Formula  Method  Remark  E_diss at 0 K [eV]
gas-phase dissociation TeHPh⁻ → TeH + Ph⁻  ωB97M-V//ωB97X-D3(BJ)  not checked against measurements; the ion is at best metastable  1.39
gas-phase dissociation TaEt⁻ → Ta⁻ + C2H5  ωB97M-V//ωB97X-D3(BJ)  not checked against measurements; an atom's spin-orbit lowering may be too small  2.95
the gas-phase dissociation InH2(NEt2)⁻ → InH(NEt2) + H⁻  ωB97M-V//ωB97X-D3(BJ)  not checked against measurements  2.76
the gas-phase dissociation MoO2(OMe)2⁻ → MoO(OMe)2 + O⁻  ωB97M-V//ωB97X-D3(BJ)  not checked against measurements; unsure, as CCSD(T) disagrees; a ground state's spin is unsure  6.31